Task: estimate the hybrid DFT (HSE06) result for ZrPdSi [P6̄2m, no. 189] (remark: doubtful: it includes the strain energy of another functional's geometry).
Answer: heat of formation -1.10 eV per atom

Q: What does hybrid DFT (HSE06) give for Co₂Ni₃Pt₅Cu₆ [P1, no. 1] (P1 ordering, 62% unlike pairs) (remark: doubtful: it includes the strain energy of another functional's geometry)?
A: The heat of formation is -0.18 eV per atom.

Task: estimate the DFT-PBEsol result for LiAlO2 [R3m].
Answer: heat of formation -2.53 eV per atom
In the lab, LiAlO2 (phase not stated) shows a formation enthalpy of -1190 kJ/mol (298 K).

Q: What does DFT (r2SCAN) give for LuAuOS [Cmme]?
A: The heat of formation is -2.09 eV per atom.

Task: estimate the hybrid DFT (HSE06) result for SbGaO₂Se [P4mm, no. 99].
Answer: heat of formation -1.13 eV per atom

Q: What does DFT (r2SCAN) give for Ir₃NiGe₄ [Pm, no. 6]?
A: The heat of formation is -0.36 eV per atom.

Task: estimate the DFT (r2SCAN) result for Hf₃PAs [Cmcm, no. 63].
Answer: heat of formation -0.91 eV per atom

Task: estimate the DFT-PBEsol result for Na3BrI2 [Cm] (Cm order with 50% unlike pairs).
Answer: heat of formation -1.41 eV per atom

Task: estimate the DFT (LDA) result for LiAgIn2Se4 [I-4] (remark: doubtful: it includes the strain energy of another functional's geometry).
Answer: heat of formation -0.58 eV per atom

Task: estimate the DFT-PBEsol result for La₂Fe₂SiGe₃ [P1̄, no. 2].
Answer: heat of formation -0.62 eV per atom

Task: estimate the RPA@r²SCAN result for Ca₂TeSe₂ [I4/mmm, no. 139].
Answer: heat of formation -1.58 eV per atom

Q: What does DFT (r2SCAN) give for Ga₄Al₃N₃As₄ [Imm2, no. 44]?
A: The heat of formation is -0.43 eV per atom.